First-principles data

Formula  System  Theory  Remark  Result
bare Ru(0001)  reaction Ru(tmm)(CO)3 → Ru(tmm)(CO)2* + CO* (Ru(tmm)(CO)3 = tricarbonyl(trimethylenemethane)ruthenium) at a full inhibitor layer of octylphosphonic acid (bound by OctPO3H2 → PC8H18O3* + ½ H2; 5.7 per nm²), less one molecule per cell,, 1.57 nm² cell, gas at 10 Pa  transition-state theory on r²SCAN+rVV10  not checked against measurements; from a constrained structure, not a true saddle; the inhibitors move aside, over an unknown barrier; the reference layer relaxed to a lower form; with estimated vibrations  log10 of the prefactor of the reaction from the adsorbed state in s⁻¹ (250 °C) 12.5; log10 of the rate constant of the reaction from the adsorbed state in s⁻¹ (250 °C) -31.7
amorphous SiO2 film surface with an areal OH density of 4.1/nm²  tetrakis(dimethylamido)hafnium adsorbed on a full inhibitor layer of octylphosphonic acid (bound by OctPO3H2 + OH* → PC8H18O3* + H2O; 4.1 per nm²), less one molecule per cell,, A = 1.45 nm² per cell  transition-state theory on optB88-vdW//r²SCAN+rVV10  not checked against measurements; one patch of a glass that a learned potential made; the reference layer relaxed to a lower form; the slab has a lower form; with estimated vibrations  Arrhenius activation energy of molecular desorption (250 °C) 0.99 eV; log10 of the rate constant of molecular desorption in s⁻¹ (150 °C) 7.2; log10 of the rate constant of molecular desorption in s⁻¹ (250 °C) 9.5; log10 of the rate constant of molecular desorption in s⁻¹ (350 °C) 11.0
amorphous WO3 with 4.1 OH per nm² (a model of tungsten's native oxide), carrying the product of O-H* + Mo(MeCp)(CO)2(NO) → O-Mo(CO)2(NO)* + MeCpH  reaction Mo(CO)2(NO)* + H2 → MoH(CO)2(NO)* + H* (with that H on an atom that held the fragment), A = 1.46 nm² per cell  rev-vdW-DF2//r²SCAN+rVV10  not checked against measurements; a lower path may exist; includes a rearrangement of the surface; one patch of a glass that a learned potential made; the path was followed in a higher electronic state; the precursor's own reaction is doubtful  activation barrier (from the adsorbed state) 1.54 eV
amorphous Si3N4 with 4.3 NH2 and 4.3 NH per nm², carrying the product of Mo(MeCp)(CO)2(NO) → Mo(MeCp)(CO)(NO)* + CO  H2 adsorbed, A = 1.16 nm² per cell  optB88-vdW//r²SCAN+rVV10  not checked against measurements; one patch of a glass that a learned potential made; the reference surface relaxed to a lower form; the slab has a lower form  molecular adsorption energy (negative if bound) -0.11 eV
clean W(110)  reaction C3H7O* → C3H7* + O* at a full inhibitor layer of isopropanol (bound by iPrOH → C3H7O* + ½ H2; 4.0 per nm²), A = 1.48 nm² per cell  RPBE//r²SCAN+rVV10  r2SCAN+rVV10 missed its lab check on layers' densities and losses; the products may lie far above their lowest places  reaction energy (to the adsorbed products) -0.33 eV
amorphous HfO2 with an OH density of 6.7 nm⁻², functionalized through Ru(chd)(CO)3 → Ru(chd)(CO)2* + CO, chd = cyclohexadiene  reaction Ru(chd)(CO)2* + H2 → Ru(chd)(CO)(H2)* + CO, A = 1.19 nm² per cell  ωB97M-V//r²SCAN+rVV10  not checked against measurements; one patch of a glass that a learned potential made  activation barrier (from the adsorbed state) 1.43 eV; transition-state energy (relative to the separated reactants) 1.32 eV; reaction energy (from the separated reactants to the adsorbed products) 1.19 eV; reaction energy (from the separated reactants to the separated products) 1.28 eV; desorption energy of the gaseous product 0.10 eV
clean Cu(111)  RuO4 adsorbed on a full inhibitor layer of thiophene (bound by thiophene → C4H3S* + ½ H2; 4.7 per nm²), less one molecule per cell,, A = 1.48 nm² per cell  transition-state theory on optB88-vdW//r²SCAN+rVV10  not checked against measurements; with estimated vibrations  Arrhenius activation energy of molecular desorption (250 °C) 2.74 eV; log10 of the rate constant of molecular desorption in s⁻¹ (150 °C) -15.6; log10 of the rate constant of molecular desorption in s⁻¹ (250 °C) -9.4; log10 of the rate constant of molecular desorption in s⁻¹ (350 °C) -5.1
bare Si0.5Ge0.5(100) in the p(2×2) buckled-dimer reconstruction  Si3H8 adsorbed, A = 1.22 nm² per cell  r²SCAN+rVV10  one random arrangement of the alloy  change in the cell's dipole moment on adsorption (positive if its positive end points outward) 0.33 e Å; zero-point correction to the adsorption energy -0.01 eV; harmonic entropy of adsorption (250 °C, 1 bar) -170 J/(mol K)
bare (100) face of TiN  Mo(CO)6 adsorbed on a full inhibitor layer of CF3COOH (bound by CF3COOH → C2O2F3* + ½ H2; 5.6 per nm²), A = 1.78 nm² per cell  r²SCAN+rVV10  -  shortest distance from the molecule's O to an inhibitor's F 2.92 Å; height of the precursor's Mo above the undisturbed layer's top heavy atom 3.9 Å; net Bader charge of the adsorbed molecule 0.01 e
clean Mo(110)  MoO2Cl2 adsorbed on a full inhibitor layer of benzoic acid (bound by PhCOOH → C7H5O2* + ½ H2; 2.0 per nm²), less one molecule per cell,, 1.54 nm² supercell, gas pressure 10 Pa  transition-state theory on rev-vdW-DF2//r²SCAN+rVV10  not checked against measurements; with estimated vibrations  log10 of the equilibrium fractional coverage by the intact molecule, ignoring reactions (400 °C) 0.0
AlN(0001), with NH2 on three in four of the top Al atoms and NH3 on the rest, carrying the product of RuCpEt(CO)2 → Ru(C5H5)Et(CO)* + CO  reaction Ru(C5H5)Et(CO)* + H2 → Ru(C5H5)Et(CO)(H2) (which leaves the surface, with the co-reactant's H-H bond parted), 1.00 nm² cell  rev-vdW-DF2//r²SCAN+rVV10  not checked against measurements; the polar slab has an unscreened field; the precursor's own reaction is doubtful  activation barrier (from the adsorbed state) 0.65 eV; transition-state energy (relative to the separated reactants) 0.56 eV; reaction energy (from the separated reactants to the adsorbed products) -0.45 eV; reaction energy (from the separated reactants to the separated products) 0.02 eV; desorption energy of the gaseous product 0.47 eV
hydroxylated wurtzite ZnO(0001), with 5.6 bridging OH per nm²  bis(ethylcyclopentadienyl)ruthenium adsorbed on a full inhibitor layer of (dimethylamino)trimethylsilane (bound by SiMe3(NMe2) + H* → SiC3H9* + C2H7N; 2.8 per nm²), less one molecule per cell,, 1.44 nm² cell, gas at 10 Pa  transition-state theory on rev-vdW-DF2//r²SCAN+rVV10  not checked against measurements; the polar slab has an unscreened field; with estimated vibrations  log10 of the equilibrium fractional coverage by the intact molecule, ignoring reactions (250 °C) -7.1